At the HSE03 level, HfTa3CN3 in Pm-3m shows a Poisson's ratio (Hill) of 0.286, an isotropic aggregate V$_P$ of 6.174 km s⁻¹, a v$_t$ (polycrystal) of 3.379 km s⁻¹ and a θ$_D$^el of 506.1 K.